First-principles data

Compound, System, Functional, Remark, Result
"monolayer of In2SSe2 adopting the α-In2Se3 structure, layer sequence Se–In–S–In–Se from top to bottom", "lowest form kept from a search in a 1×1 cell, on the polar form's lattice, space group P3m1", r2SCAN+rVV10, "not checked against measurements; only roughly relaxed, and may have returned to the polar or another known form", energy relative to the polar form 0.00 meV per 5-atom cell; magnitude of the electrostatic potential drop across it 1.51 V; height difference h between the uppermost and lowermost atomic planes 6.56 Å
α-In2Se3 monolayer, "at +1% biaxial strain, in a form with sixfold metals and the middle anion off-centre, on the polar form's lattice", PBEsol, not checked against measurements, energy relative to the polar form 26.66 meV per 5-atom cell
"In2S2Se monolayer, α-In2Se3 structure, sulfur-indium-sulfur-indium-selenium from the bottom", "polar form: fourfold metal down, structure: reversed, fourfold metal up, lattice of the polar form", r²SCAN, not checked against measurements, "energy relative to the polar form -1.00 meV per 5-atom cell; out-of-plane electrostatic potential difference Δφ, vacuum above minus below 1.703 V"
monolayer AlGaTe3 in the α-In2Se3 structure with atomic sequence Te–Al–Te–Ga–Te from bottom to top, "polar AbBaC stacking held at the lattice of the polar form, whose tetrahedral metal is at the bottom", LDA, "not checked against measurements; rough, as the gap is nearly or fully closed; the gap closes away from the polar form, so it's sensitive to the k-mesh; the polar form is unstable", energy relative to the polar form 3.51 meV per 5-atom cell
α-In2Se3-type Ga2Se3 monolayer, "in a form with both metals fourfold, on its own relaxed lattice", r2SCAN+rVV10, not checked against measurements, energy relative to the polar form 25.41 meV per 5-atom cell
"monolayer of Ga2Se2Te adopting the α-In2Se3 structure, layer sequence Se–Ga–Te–Ga–Se from top to bottom", "in a form that is polar, but stacked as AbBaC, on the polar form's lattice", PBEsol, "not checked against measurements; rough, as the gap is nearly or fully closed; the gap closes away from the polar form, so it's sensitive to the k-mesh; the polar form is unstable", energy relative to the polar form 0.83 meV per 5-atom cell
α-In2Se3-type Al2Se3 monolayer, "in a form with sixfold metals and the middle anion off-centre, on the polar form's lattice", PBEsol, not checked against measurements, energy relative to the polar form 33.25 meV per 5-atom cell
2D α-In2Se3-like AlInS2Se with the bottom-to-top atomic sequence S-Al-Se-In-S, "vs. polar structure (tetrahedral metal below), oppositely polarized structure, lattice relaxed separately", LDA, not checked against measurements, energy relative to the polar form -46.63 meV per 5-atom cell
2D α-In2Se3-like AlGaSeTe2 with the bottom-to-top atomic sequence Te-Al-Se-Ga-Te, "the polar form is the one with its fourfold metal below, in a form with sixfold metals and the middle anion off-centre, on its own relaxed lattice", PBEsol, "not checked against measurements; the gap closes away from the polar form, so it's sensitive to the k-mesh; the polar form is unstable", energy relative to the polar form 0.29 meV per 5-atom cell
single quintuple layer of Al2SSe2 in the α-In2Se3 type with S-Al-Se-Al-Se atomic sheets from the bottom, "the polar form is the one with its fourfold metal below, in a form with sixfold metals and the middle anion off-centre, on its own relaxed lattice", PBEsol, not checked against measurements, energy relative to the polar form -31.37 meV per 5-atom cell
an α-In2Se3-type monolayer of In2Se2Te (Se-In-Te-In-Se from the bottom), "in a form with sixfold metals and the middle anion centred (AbCaB), on the polar form's lattice", r²SCAN, not checked against measurements, energy relative to the polar form 64.90 meV per 5-atom cell
single quintuple layer of Al2SeTe2 in the α-In2Se3 type with Se-Al-Te-Al-Te atomic sheets from the bottom, "vs. polar structure (tetrahedral metal below), AbCaB phase with octahedral metals and centred middle anion, lattice fixed to that of the polar structure", PBEsol, "not checked against measurements; rough, as the gap is nearly or fully closed; the gap closes away from the polar form, so it's sensitive to the k-mesh", energy relative to the polar form 56.07 meV per 5-atom cell